We ran rev-vdW-DF2 on the band of the Si-O stretch of O bonded to Hf and Si (mixed with the Hf-O stretch of O bonded to Hf and Si; one mode per cell) at the reacting site after the step Hf-O-H* + Hf(NMe2)4 → Hf-O-Hf(NMe2)3* + HNMe2 (earlier: HfCl4 binds at O-H and loses Cl as HCl, then H2O replaces the grafted group's Cl with OH, releasing HCl (three times)) on SiO₂(101) (α-cristobalite, 4.9 single silanols/nm²) (1.6 nm² cell) (remark: such values missed their lab check in r2SCAN+rVV10; the product may have lower forms) and found that its harm. freq. is 1014 cm^-1.